Interstitial S in MoSi2 (I4/mmm) (under 1 bar each of H2S and H2, if no compound forms) was studied in DFT-r2SCAN (remark: not checked against measurements), where its log₁₀ c_eq (dissolved S atoms per host atom, T = 100 °C) equals -92.8, its log₁₀ c_eq (dissolved S atoms per host atom, T = 400 °C) equals -52.5 and its log₁₀ c_eq (dissolved S atoms per host atom, T = 800 °C) equals -33.7.
Within RPBE on rescaled r2SCAN geometries, interstitial S in WN (Pm-3m) (S takes a site of N and pushes that atom out, under 1 bar of S2, if no compound forms) (remark: not checked against measurements; the lowest interstitial has a host atom off its site, which may take a high barrier to reach; in the undisturbed crystal it would dissolve less, bind to vacancies more strongly and perhaps move faster) is found to have a log₁₀ c_eq (dissolved S atoms per host atom, T = 100 °C) of -41.2, a log₁₀ c_eq (dissolved S atoms per host atom, T = 400 °C) of -25.0 and a log₁₀ c_eq (dissolved S atoms per host atom, T = 800 °C) of -17.4.
Within PBEsol on rescaled RPBE geometries, the S–vacancy complex in cubic nickel (Fm-3m, no. 225) (ferromagnetic state, vacancies in thermal equilibrium, H2S and H2 partial pressures both 1 bar, provided no compound forms) (remark: not checked against measurements; beyond the dilute limit, so only a formal value) is found to have a log₁₀ c_eq (dissolved S atoms per host atom, T = 800 °C) of -1.5.